Calculated properties

## Ru₄Fe₂NiAl₇ [C2/m]
PBEsol results
⟨d⟩ from the Fe site to its 8 NNs: 2.539 angstrom